DFT results

Formula	Symmetry	Method	Theoretical direct gap Eg,dir [eV]
Zr2PtS2Se4	P3m1	mBEEF	0.878